{"formula": "defect complex of an oxygen vacancy and an added hydrogen atom near the a-SiO2/a-InGaZnO4 heterointerface (model 2)", "case": "6.6 Å into the a-InGaZnO4 from interface 1", "xc": "HSE06", "remark": "one site in one model; the passivant doesn't stay bonded at the defect; includes a wider rearrangement of the stack; its depth differs with its charge; not checked against measurements", "binding energy (positive if bound) relative to a free H atom (Fermi level at the CBM of amorphous InGaZnO4) [eV]": 3.74}